Computed values

Within r2SCAN, Au_i in normal spinel Al2MgO4 is found to have a Bader charge on Au for defect charge state q = +5 of 1.66 e, a Bader charge on Au for defect charge state q = +4 of 1.40 e, a Bader charge on Au for defect charge state q = +3 of 1.11 e, a Bader charge on Au for defect charge state q = +2 of 0.73 e, a Bader charge on Au for defect charge state q = +1 of 0.25 e and a Bader charge on Au for defect charge state q = -1 of -0.98 e.